DFT results

Sr2ScAsO6 in Fm-3m, cubic was studied in r2SCAN, where its ρ equals 5.45 g/cm^3, its decomposition energy (negative if stable) equals 24 meV per atom and its cohesive energy per atom equals 5.62 eV/atom.
Sc6CoTe2 in P-62m, hexagonal was studied in r2SCAN, where its ρ equals 4.96 g/cm^3, its decomposition energy (negative if stable) equals -8 meV per atom, its cohesive energy per atom equals 4.41 eV/atom and its electronic density of states at the Fermi level N(EF) equals 0.68 per eV per atom.